With DFT-LDA, we obtain for BrH₂I₃In₂ [#42] an effective mass of electrons of 0.26 mₑ.